Simulation summary

LAK on r2SCAN geometries predicts that a Zn atom (bonded to 4 O; 2.36 Å from the defect) at interstitial H (charge -1; as a hydroxyl; nearest metals In at 2.3 Å, Zn at 2.4 Å, Zn at 2.6 Å, In at 2.7 Å and Zn at 2.7 Å) in amorphous In-Zn oxide (In:Zn = 1:3) (remark: such values missed their lab check; a learned potential made the glass; it may ionize in a larger cell; metals trap two of the electrons, and in HSE06 such forms are almost never as stable as charge +1) has a QCC C_Q for Zn-67 of 17.8 MHz.